Calculated properties

When rhombohedral NaZnFe2O4 in R-3m is calculated with r2SCAN meta-GGA, the crystal density is 5.39 g/cc, the formation energy ΔE_cp relative to the most competing phases is 87 meV/atom, the cohesive energy (E_coh) is 4.48 eV/atom and the density of states at the Fermi level is 0.20 per eV per atom.

We ran r2SCAN meta-GGA on tetragonal LaPdSi3 in I4mm and found that its net magnetic moment μ is 0.00 μ_B/atom.

We ran r2SCAN meta-GGA on orthorhombic CsB3H8 (cesium octahydrotriborate) in Fmm2 and found that its net magnetic moment μ is 0.00 μ_B/atom.

We ran DFT (PBEsol) on CsSc3Bi2Te2 in P3m1 and found that its electrical resistivity due to phonon scattering at 300 K along the least resistive direction is 38.85 μΩ-cm, its resistivity anisotropy ρ_max/ρ_min is 8.20, its ρ_ph(77 K) from Ziman's resistivity formula is 9.34 μΩ-cm, its phonon-limited temperature coefficient of resistivity α (300 K) is 0.36 % per K, its Drude scattering time τ at 300 K is 26.8 fs and its PBEsol plasma energy is 1.82 eV.

When tetragonal Hf2PdH2 in I4/mmm is calculated with DFT (PBEsol), the intrinsic coherence length ξ_0 is 66 nm, the λ × mean-squared phonon energy is 1313 meV², the superconducting gap variation over the Fermi surface is 53 %, the London penetration depth λ_L in the clean limit is 53 nm and the logarithmic average phonon frequency ω_log is 10.3 meV.

We ran strained cells' stresses (r2SCAN+rVV10) on Ca2MgTe2I2 in R-3m (temperature: 300, carriers: holes, doping: 19) and found that its longitudinal elastic modulus (AMSET input) is 43 GPa.

We ran r2SCAN+D4 on orthorhombic LuBiS2I2 in Pmmn (remark: or more) and found that its largest principal value of the conduction-band effective mass tensor is 50 m_0 and its effective hole mass m_h* along the direction of largest mass is 50 m_0.

We ran HSE06 hybrid DFT on chalcopyrite copper gallium diselenide in I-42d and found that its net magnetic moment μ is 0.00 μ_B/atom.

We ran r2SCAN+rVV10 on orthorhombic Cr2SeSBr2 in Pmm2 and found that its cell volume per atom is 22.9 Å³ per atom.

When orthorhombic LiBF4 (lithium tetrafluoroborate) in Pmn21 is calculated with r2SCAN meta-GGA, the calculated energy gap is 10.00 eV.

When trigonal Ac2O2(CN2) in P-3m1 is calculated with HSE06 hybrid DFT, the calculated energy gap is 4.60 eV.

When 2H-tungsten sulfoselenide is calculated with rev-vdW-DF2, the heat of formation is -0.71 eV/atom.